DFT results

In2Ga2Sb3P (space group R3m) (+4.5% uniaxial strain along [11-20], other dimensions held) was studied in r2SCAN+D4 (remark: doubtful), where its energy relative to the unstrained cell equals 15.94 meV/atom.
Within PET-OMAD-S (machine-learned potential), HfTiRu2O8 (space group P2/m) (+2.4% uniaxial strain along [100], other dimensions held) is found to have an energy relative to the unstrained cell of 4.992 meV/atom and a uniaxial stress, positive in tension of 6.143 GPa.
barium hafnium lead oxide (Ba<sub>2</sub>HfPbO<sub>6</sub>) (space group No. 123) ([001] axis strained by +2.4%, remaining dimensions unchanged) was studied in PBE, where its energy relative to the unstrained cell equals 5.985 meV/atom and its uniaxial stress, positive in tension equals 4.788 GPa.
Within MACE-MPA-0 (machine-learned potential), SrPb (space group Cmcm) (+2% uniaxial strain along [100]) is found to have an energy relative to the unstrained cell of 2.098 meV/atom and a uniaxial stress, positive in tension of 0.911 GPa.
Within EAM (force field), Pd<sub>2</sub>Au intermetallic (space group No. 71) ([100]–[010] shear strain: +2.25%) is found to have an energy relative to the unstrained cell of 1.396 meV/atom and a shear stress of 1.289 GPa.
ordered Si<sub>0.5</sub>Sn<sub>0.5</sub> (space group No. 8) (under biaxial strain of -1% in the (001) plane) was studied in PBE, where its energy relative to the unstrained cell equals 1.857 meV/atom and its mean in-plane stress, positive in tension equals -1.058 GPa.
Within LDA, HgCl (space group I4/mmm) (+2% biaxial strain in the (100) plane, other dimensions held) is found to have an energy relative to the unstrained cell of 5.035 meV/atom and a mean in-plane stress, positive in tension of 1.531 GPa.
LaYAl2O6 (space group I-42m) (+1.6% uniaxial strain along [100], other dimensions held) was studied in PET-OMat-S (machine-learned potential), where its energy relative to the unstrained cell equals 2.740 meV/atom and its uniaxial stress, positive in tension equals 4.982 GPa.